Simulation summary

reduced-density amorphous InGaZnO₄ (ρ = 5.24 g cm⁻³), O atom (bonded to 1 In, 1 Ga and 2 Zn; to 2 In and 2 Zn without the defect; 2.28 Å from the defect) at an O vacancy holding one H (charge -1; as H on metal; the missing O was bonded to 2 Ga and 1 Zn; nearest metals Zn at 1.5 Å, Ga at 1.7 Å, Ga at 2.1 Å, In at 3.3 Å and In at 3.8 Å) by r²SCAN (remark: such values missed their lab check; a learned potential made the glass; metals trap two of the electrons, and in HSE06 such forms are almost never as stable as charge +1; the sign means little, as η is near 1) -> C_Q(¹⁷O) -2.60 MHz, asymmetry η_Q of the quadrupole coupling tensor 1
amorphous In-Zn-O with In:Zn = 1:2, O atom (bonded to 1 In and 2 Zn; 3.52 Å from the defect) at an O vacancy (charge 0; the missing O was bonded to 2 In and 2 Zn; nearest metals In at 2.0 Å, Zn at 2.0 Å, Zn at 2.1 Å, In at 2.4 Å and Zn at 3.4 Å) by LAK on r2SCAN geometries (remark: such values missed their lab check; a learned potential made the glass; it may ionize in a larger cell) -> C_Q(¹⁷O) 4.46 MHz
amorphous In-Ga oxide (In:Ga = 1:1), O atom (neighbours Ga at 1.79 Å (which has 4 O), Ga at 1.89 Å (3 O), Ga at 2.00 Å (5 O); 2.77 Å from the defect) at an O vacancy holding one H (charge +1; as H on metal; the missing O was bonded to 2 In and 2 Ga; nearest metals In at 2.2 Å, Ga at 2.4 Å, Ga at 2.4 Å, In at 2.8 Å and Ga at 3.4 Å) by r²SCAN (remark: such values missed their lab check; a learned potential made the glass) -> C_Q(¹⁷O) 6.05 MHz, asymmetry η_Q of the quadrupole coupling tensor 0.63
amorphous indium gallium zinc oxide with an atomic ratio of In:Ga:Zn = 2:1:1, O atom (bonded to 3 In and 1 Ga; 2.94 Å from the defect) at an O vacancy (charge 0; the missing O was bonded to 2 In and 1 Ga; nearest metals In at 1.6 Å, In at 1.8 Å, In at 2.7 Å, Ga at 2.8 Å and Ga at 3.4 Å) by HSE06 on r2SCAN geometries (remark: such values missed their lab check; a learned potential made the glass) -> C_Q(¹⁷O) 4.16 MHz
amorphous In-Ga-Zn oxide (In:Ga:Zn = 4:1:1), O atom (bonded to 3 In and 1 Zn at 2.03 to 2.33 Å), defect-free, quenched sample 4 by HSE06 on r2SCAN geometries (remark: such values missed their lab check; a learned potential made the glass) -> C_Q(¹⁷O) 2.09 MHz
amorphous form of In₂O₃, O atom (bonded to 3 In at 2.03 to 2.13 Å) (the highest in coupling of 3 such), undefected host, quenched structure no. 4 by r²SCAN (remark: such values missed their lab check; a learned potential made the glass) -> C_Q(¹⁷O) 5.98 MHz, asymmetry η_Q of the quadrupole coupling tensor 0.34
amorphous indium gallium zinc oxide with an atomic ratio of In:Ga:Zn = 1:1:2, O atom (bonded to 2 In and 2 Zn; 3.18 Å from the defect) at interstitial H (charge +1; as a hydroxyl; nearest metals Zn at 2.2 Å, Zn at 2.5 Å, In at 2.6 Å, In at 2.8 Å and In at 2.8 Å) by r²SCAN (remark: such values missed their lab check; a learned potential made the glass) -> C_Q(¹⁷O) -3.26 MHz, asymmetry η_Q of the quadrupole coupling tensor 0.61
amorphous Ga-Zn-O with Ga:Zn = 1:1, O atom (bonded to 1 Ga and 3 Zn; 2.96 Å from the defect) at interstitial H (charge -1; as a hydroxyl; nearest metals Ga at 2.2 Å, Ga at 2.4 Å, Zn at 2.4 Å, Zn at 2.6 Å and Zn at 2.7 Å) by HSE06 on r2SCAN geometries (remark: such values missed their lab check; a learned potential made the glass; metals trap two of the electrons, and in HSE06 such forms are almost never as stable as charge +1; includes a lasting rearrangement of the glass) -> C_Q(¹⁷O) 3.56 MHz
amorphous indium gallium zinc oxide with an atomic ratio of In:Ga:Zn = 2:1:2, O atom (bonded to 2 In and 2 Zn at 1.98 to 2.63 Å), undefected host, quenched structure no. 2 by HSE06 on r2SCAN geometries (remark: such values missed their lab check; a learned potential made the glass) -> C_Q(¹⁷O) 3.52 MHz
amorphous indium gallium zinc oxide with an atomic ratio of In:Ga:Zn = 3:1:2, O atom (bonded to 1 In and 3 Zn; 3.17 Å from the defect) at an O vacancy holding two H (charge 0; as two H on metals; the missing O was bonded to 2 In and 1 Ga; nearest metals In at 1.8 Å, Ga at 2.1 Å, In at 2.4 Å, Ga at 3.1 Å and Zn at 3.4 Å) by LAK on r2SCAN geometries (remark: such values missed their lab check; a learned potential made the glass; includes a lasting rearrangement of the glass) -> C_Q(¹⁷O) 2.77 MHz
amorphous indium gallium zinc oxide with an atomic ratio of In:Ga:Zn = 1:3:6, O atom (bonded to 1 In, 1 Ga and 1 Zn; 2.72 Å from the defect) at an O vacancy holding two H (charge 0; as two H on metals; the missing O was bonded to 1 In, 1 Ga and 1 Zn; nearest metals Ga at 2.2 Å, Zn at 2.2 Å, In at 2.3 Å, Zn at 3.3 Å and Zn at 3.5 Å) by r²SCAN (remark: such values missed their lab check; a learned potential made the glass) -> C_Q(¹⁷O) 4.05 MHz, asymmetry η_Q of the quadrupole coupling tensor 0.79
amorphous indium gallium zinc oxide with an atomic ratio of In:Ga:Zn = 10:1:1, O atom (bonded to 4 In; 1.88 Å from the defect) at an O vacancy holding one H (charge -1; as H on metal; the missing O was bonded to 4 In; nearest metals In at 1.7 Å, In at 1.9 Å, In at 2.2 Å, In at 3.1 Å and In at 3.7 Å) by LAK on r2SCAN geometries (remark: such values missed their lab check; a learned potential made the glass; it may ionize in a larger cell; metals trap two of the electrons, and in HSE06 such forms are almost never as stable as charge +1) -> C_Q(¹⁷O) 2.30 MHz
amorphous In-Ga oxide (In:Ga = 3:1), O atom (bonded to 3 In; to 4 In without the defect; 3.52 Å from the defect) at interstitial H (charge -1; as H on metal; nearest metals In at 1.9 Å, In at 2.0 Å, Ga at 3.0 Å, In at 3.1 Å and In at 3.4 Å) by HSE06 on r2SCAN geometries (remark: such values missed their lab check; a learned potential made the glass; usually not the lowest form at this charge; includes a lasting rearrangement of the glass) -> C_Q(¹⁷O) -3.73 MHz
amorphous In-Zn oxide (In:Zn = 5:1), O atom (bonded to 3 In and 1 Zn at 2.05 to 2.30 Å), defect-free, quenched sample 1 by r²SCAN (remark: such values missed their lab check; a learned potential made the glass) -> C_Q(¹⁷O) 2.91 MHz, asymmetry η_Q of the quadrupole coupling tensor 0.45
amorphous indium gallium zinc oxide with an atomic ratio of In:Ga:Zn = 2:2:1, O atom (bonded to 3 In and 1 Ga; 3.63 Å from the defect) at interstitial H (charge -1; as a hydroxyl; nearest metals Zn at 2.5 Å, In at 2.7 Å, In at 2.8 Å, Ga at 2.9 Å and Zn at 2.9 Å) by LAK on r2SCAN geometries (remark: such values missed their lab check; a learned potential made the glass; it may ionize in a larger cell; metals trap two of the electrons, and in HSE06 such forms are almost never as stable as charge +1; includes a lasting rearrangement of the glass) -> C_Q(¹⁷O) -2.67 MHz
amorphous Ga2O3, O atom (bonded to 4 Ga; 3.86 Å from the defect) at interstitial H (charge +1; as a hydroxyl; nearest metals Ga at 2.3 Å, Ga at 2.3 Å, Ga at 2.8 Å, Ga at 2.8 Å and Ga at 3.2 Å) by HSE06 on r2SCAN geometries (remark: such values missed their lab check; a learned potential made the glass) -> C_Q(¹⁷O) -3.21 MHz